Calculated properties

PBEsol+SOC predicts that PtRhCr4 [F-43m] has a density of states within about 0.2 eV of the Fermi level of 0.902 states/eV per atom.
LDA predicts that MgYPd [P-62m] has a density of states within about 0.2 eV of the Fermi level of 0.794 states/eV per atom.
PBEsol gives Ga3Rh4Mg [R-3m] (at 8 GPa) a density of states within about 0.2 eV of the Fermi level of 0.181 states/eV per atom.
PBEsol gives Ag5Cu3 [I4mm] (-3% uniaxial strain along [100], other dimensions held) a density of states within about 0.2 eV of the Fermi level of 0.249 states/eV per atom, an energy relative to the unstrained cell of 7.433 meV/atom and a uniaxial stress, positive in tension of -5.677 GPa.
optB88-vdW predicts that HfMnAu6 [C2/m] (+3.6% uniaxial strain along [010]) has a density of states within about 0.2 eV of the Fermi level of 0.442 states/eV per atom, a spin polarisation near the Fermi level of -14.52 % and a largest spin moment on one atom of 3.926 μB.
BEEF-vdW gives WSrF6 [Fm-3m] (started as Fm-3m) (remark: doubtful: the average over energy may be far from the value at the Fermi level itself, and can even change the other way) a density of states within about 0.2 eV of the Fermi level of 1.984 states/eV per atom.
PBEsol gives Sn4CuAuNi2 [P-3m1] a density of states within about 0.2 eV of the Fermi level of 0.417 states/eV per atom, a shear modulus (Hill average) of 42.67 GPa, a Young's modulus (Hill average) of 113.6 GPa, an elastic constant C11 of 153.7 GPa, an elastic constant C12 of 95.34 GPa and an elastic constant C13 of 83.47 GPa.
PBEsol gives ZnIr3V2 [P4/mmm] (at 3 GPa) a density of states within about 0.2 eV of the Fermi level of 0.882 states/eV per atom.
MS0 gives Mo8Cu [I4/mmm] (+1.5% uniaxial strain along [110]) a density of states within about 0.2 eV of the Fermi level of 0.724 states/eV per atom, an energy relative to the unstrained cell of 2.269 meV/atom and a uniaxial stress, positive in tension of 3.397 GPa.
WC predicts that Zr2CuSb3 [P-4m2] has a density of states within about 0.2 eV of the Fermi level of 0.595 states/eV per atom.
BEEF-vdW gives PtMoW2 [R-3m] a density of states within about 0.2 eV of the Fermi level of 0.862 states/eV per atom and a mean Fermi velocity of 4.183 10⁵ m/s.
LDA predicts that RhCu [I41/amd] has a density of states within about 0.2 eV of the Fermi level of 1.379 states/eV per atom and a mean Fermi velocity of 2.101 10⁵ m/s.
LDA predicts that ScFe2Ga4 [I4/mmm] has a density of states within about 0.2 eV of the Fermi level of 0.632 states/eV per atom, a spin polarisation near the Fermi level of -11.29 % and a largest spin moment on one atom of 1.710 μB.
HSE12s predicts that NiRu7 [Pmmm] has a density of states within about 0.2 eV of the Fermi level of 0.796 states/eV per atom.
LDA gives WGeO4 [P4/mmm] (at 12 GPa) a density of states within about 0.2 eV of the Fermi level of 0.495 states/eV per atom.
AM05 gives RuBaSbO6 [P312] a density of states within about 0.2 eV of the Fermi level of 0.311 states/eV per atom, a spin polarisation near the Fermi level of 66.63 % and a largest spin moment on one atom of 1.738 μB.
WC gives ZnCo2W [P4/mmm] a density of states within about 0.2 eV of the Fermi level of 0.699 states/eV per atom, a mean Fermi velocity of 4.118 10⁵ m/s, a shear modulus (Hill average) of 114.4 GPa, a Young's modulus (Hill average) of 296.0 GPa, an elastic constant C11 of 412.0 GPa and an elastic constant C12 of 140.8 GPa.
GAM predicts that Ru4TaGe3 [I4/mmm] has a density of states within about 0.2 eV of the Fermi level of 0.733 states/eV per atom.
r2SCAN predicts that tetragonal MoO2 (+0.75% biaxial strain in the (110) plane) has a density of states within about 0.2 eV of the Fermi level of 0.203 states/eV per atom, a spin polarisation near the Fermi level of 100 %, a largest spin moment on one atom of 1.396 μB, an energy relative to the unstrained cell of 2.455 meV/atom and a mean in-plane stress, positive in tension of 4.542 GPa.
revTPSS gives AlHf5 [P-62m] (on the lattice of Ti5Al) a density of states within about 0.2 eV of the Fermi level of 0.562 states/eV per atom.
PBEsol predicts that alpha-PuSi2 (remark: not the ground state) has a density of states within about 0.2 eV of the Fermi level of 2.457 states/eV per atom, a spin polarisation near the Fermi level of 78.03 % and a largest spin moment on one atom of 4.812 μB.
HSE06 predicts that WSbBi [C2/m] has a density of states within about 0.2 eV of the Fermi level of 0.354 states/eV per atom.
HSE12s gives Hf2Ti4NiSb [Pm] (+1.6% biaxial strain in the (100) plane) a density of states within about 0.2 eV of the Fermi level of 0.756 states/eV per atom, an energy relative to the unstrained cell of 6.421 meV/atom and a mean in-plane stress, positive in tension of 3.496 GPa.
WC predicts that Nb9V [P4/mmm] has a density of states within about 0.2 eV of the Fermi level of 1.607 states/eV per atom.